Simulation summary

Compound; Case; Functional; Remark; Average E_seg per solute atom with respect to the preferred site in bulk Mo, negative if bound [eV]
C at the asymmetric 33.6° grain boundary (-2 -13 5)/(-3 -3 2) (Σ33) in bcc Mo; putative ground state, 5.73 solutes/nm²; GGA-PBEsol; "not checked against measurements; a lower structure may exist"; -2.24